At the HSE06 + transition-state theory with r²SCAN prefactors level, O-site H (H_O) in an amorphous InGaZnO$_4$ model cooled at 3 K/ps (avg. over sites) (remark: a learned potential made the glass; not checked against measurements; in r2SCAN it would probably ionise first at some sites) shows a log10(k/s⁻¹) for the lowest-barrier M–H → hydroxyl conversion at 100 °C, q = +1 of -3.5, a log10(k/s⁻¹) for the lowest-barrier M–H → hydroxyl conversion at 250 °C, q = +1 of 1.3 and a log10(k/s⁻¹) for the lowest-barrier M–H → hydroxyl conversion at 400 °C, q = +1 of 4.1.